Simulation summary

Formula; Symmetry; Case; Theory; Remark; Calculated surface bandgap Eg [eV]
Ba(NO₃)Cl(001) slab; Pnma, #62; Cl-terminated, with Ba beneath; r²SCAN; -; 3.23
NiGeO₃(201) slab; Pmma, #51; O-terminated, with O and O beneath; r²SCAN+U; -; 1.63
NaSbF6; Fm-3m; (110) surface, ending in 2 F over NaSbF2; r²SCAN; -; 5.56
Lu₆Ge₄O₁₇(101̄) slab; P2/c, #13; O-terminated, with Ge and Lu beneath; r²SCAN; -; 3.28
CaCu₂O₄(101) slab; I4₁/a, #88; terminated by a half-occupied layer of Cu, with Ca beneath; r²SCAN; -; 0.29
CuBSeS; Cc; (010) surface, ending in S over B; r²SCAN; -; 1.26
K₃Ta₂AsS₁₁(010) slab; Cc, #9; terminated by a half-occupied layer of K, with S, a half-occupied layer of K and S beneath; r²SCAN; -; 2.13
alpha-La₂S₃(201) slab; -; terminated by La (out of LaS), with a half-occupied layer of S, S (out of LaS), S, La (out of LaS), S, a half-occupied layer of S, S (out of LaS) and 4 La beneath; r²SCAN+rVV10; -; 1.28
Cu₂ZrF₈(011) slab; I222, #23; F-terminated, with CuF beneath; r²SCAN; -; 1.23
KZnPO₄(100) slab; Pna2₁, #33; terminated by a half-occupied layer of K, with O, Zn, PO, 2 O, 2 O, PO, Zn, O, 2 K and O beneath; r²SCAN; -; 4.55
Ba₃P₂S₈(101̄0) slab; P3̄m1, #164; terminated by a half-occupied layer of Ba, with 2 S beneath; r²SCAN+rVV10; -; 2.28
IrSiSe(001) slab; P2₁/c, #14; Se-terminated, with Si beneath; r²SCAN; -; 0.00
Sr2FeO3Br; P4/nmm; (001) surface, ending in Br over Sr; r²SCAN+U+rVV10; -; 2.86
Dy₂Co(SO₄)₂(TeO₃)₂(001) slab; P1̄, #2; terminated by a half-occupied layer of Co, with O beneath; r²SCAN+U; 4f levels left out; 2.69
Ba₃(CO₃)Cl₄(011) slab; Pnma, #62; terminated by 2 Cl, with Ba beneath; r²SCAN; -; 5.40
Ba₂Sb₂O₂Se₃(001) slab; C2/m, #12; terminated by a half-occupied layer of Se, with Sb, Se and O beneath; r²SCAN+rVV10; -; 1.17
Sr₂Mn₂O₅(100) slab; Pbam, #55; terminated by O (out of SrO), with Mn, Sr (out of SrO) and O beneath; r²SCAN+U; -; 0.89
Li₄Ca₂MgSi₂N₆(001) slab; C2/m, #12; Li₂Si-terminated, with N beneath; r²SCAN; -; 2.44
CuMoF₆(010) slab; P1̄, #2; F-terminated, with F and F beneath; r²SCAN+U; -; 0.97
BaAl₂Se₄(310) slab; P4/nbm, #125; terminated by 0.5 Se (out of 2 Se), with a half-occupied layer of Ba, 0.5 Se (out of 2 Se), a half-occupied layer of Al, 1.5 Se (out of 2 Se), a half-occupied layer of Ba, 1.5 Se (out of 2 Se) and 2 Al beneath; r²SCAN+rVV10; -; 2.87
TiGe₂O₆(111̄) slab; C2/c, #15; O-terminated, with Ge beneath; r²SCAN; -; 3.45
Zn2(BO3)(OH); P21; (001) surface, ending in H over O; r²SCAN; -; 3.47
AgMoF₆(010) slab; P1̄, #2; F-terminated, with 2 F beneath; r²SCAN+U; -; 1.13
Be2(BO3)F; R-3c; (0001) surface, ending in half a plane of F over Be; r²SCAN; -; 5.65
triclinic CoV₂O₆(010) slab; -; terminated by O (out of 3 O), with 2 O (out of 3 O) and V beneath; r²SCAN+U; -; 1.90
LaCuZr₂N₄(001) slab; Cmcm, #63; terminated by a half-occupied layer of LaCuN, with N beneath; r²SCAN; -; 0.17
ramsdellite TiO2; Pnma; (101) surface, ending in O over TiO; r²SCAN; -; 2.95
β-Zn₂P₂O₇(010) slab; C2/m, #12; Zn-terminated, with 2 O beneath; r²SCAN; -; 4.07
Ba₂Cd₂Sb₃(010) slab; C2/m, #12; Ba₂Cd₂Sb₃-terminated, with Ba₂Cd₂Sb₃ beneath; r²SCAN+rVV10; -; 0.24
In₆MoO₁₂(0001) slab; R3̄, #148; terminated by 3 O, with 3 O and 3 In beneath; r²SCAN; -; 2.40
half-Heusler TiCoAs(100) slab; -; terminated by a half-occupied layer of Co, with TiAs beneath; r²SCAN; -; 0.00
SrGeO₃(001) slab; P1̄, #2; terminated by 2 Sr, with a half-occupied layer of O and O beneath; r²SCAN; -; 3.94